Computed values

* LaNiGeN (P4/nmm), (100) surface, 7.6 Å film: EV93 density of states within about 0.2 eV of the Fermi level 0.574 states/eV per atom
* hexagonal AlPtHf (P-62m): r2SCAN meta-GGA (remark: doubtful: the cells may differ in a second way, such as a distortion that only some of them made, so their differences needn't come from the stated change) reflectance at 589 nm 55.15 %, refractive index at 589 nm 4.333, extinction coefficient at 589 nm 3.194, refractive index at 193 nm 1.781, extinction coefficient at 193 nm 2.112
* cubic GaRhVTi (F-43m), Ru dopant on a Rh site (Ru_Rh), 1 out of 8: SevenNet-0 (machine-learned potential) substitution energy 0.38 eV
* SiTe2 (silicon ditelluride), Sn dopant on a Si site (SnSi) in a sheet, 1 out of 8: HISS calculated widest gap near the Fermi level 2.219 eV, calculated gap between filled and empty levels 2.219 eV
* Ti3Al7 (C2/m), (110) surface, 11.2 Å film: DFT-LDA (remark: doubtful: it includes the strain energy of another functional's geometry) surface energy 1.96 J/m2
* cubic WTa (Fd-3m): HSE06 hybrid DFT calculated band gap 0.00 eV
* orthorhombic CoPTe (Pca2_1), (010) surface plane, 5.8 Å thick layer: GGA-PBEsol electron affinity 4.40 eV
* benitoite-type BaSi4O9, Li dopant on a Si site (LiSi) (6-fold site), 1 out of 8: r2SCAN meta-GGA net spin moment of the cell 3 μB, largest spin moment on one atom 0.342 μB
* tetragonal In2IrO6 (P4_2/mnm), (001) surface plane, 14.7 Å thick layer: r2SCAN+D3(BJ) magnetic moment 0.26 μB/atom
* monoclinic CoTa6C3S6 (C2/m), neutral C vacancy (VC) (site 1 of 2), 32-atom cell, μ_i = μ_i(pure element): GGA-PBEsol formation energy 1.89 eV
* monoclinic Al5InAs6 (C2), neutral As antisite on the In site (AsIn), supercell of 48 atoms: LAK calculated gap between filled and empty levels 0.892 eV
* WHfTeS3 (Cm): HSE06 hybrid DFT calculated band gap 0.00 eV